* SrCaAg2As2 (P-3m1), (11-20) surface, 4.5 Å film: hybrid DFT (HSE06) (remark: doubtful: it includes the strain energy of another functional's geometry) surface energy 0.74 J/m^2
* intermetallic La$_4$YGa$_5$ (P4/mmm), (110) slab, 5.2 Å thick: hybrid DFT (HSE06) (remark: doubtful: it includes the strain energy of another functional's geometry) surface energy 0.88 J/m^2